First-principles data

Within r2SCAN, a Zn interstitial (Zn_i) in zinc-blende Si0.5Ge0.5 (chemically ordered alloy, defect charge 0) (remark: such values missed their lab check; one k-point can split like atoms by about 0.3 eV) is found to have a Ge 2p core-electron binding energy shift ΔCEBE referenced to defect-free bulk (initial-state model, mean of 6 atoms at a distance of 2.8 Å from the defect centre) of 0.15 eV.

Within r2SCAN, an O interstitial (O_i) in Ge-I (defect charge 0, lattice constants taken from experiment) (remark: such values missed their lab check; one k-point can split like atoms by about 0.3 eV) is found to have an initial-state Ge 2p core-level binding energy shift relative to the pristine crystal for an atom 4.5 Å from the defect center of 0.04 eV and a Ge 2p core-electron binding energy shift ΔCEBE referenced to defect-free bulk (initial-state model, mean of 2 atoms at a distance of 5.0 Å from the defect centre) of -0.14 eV.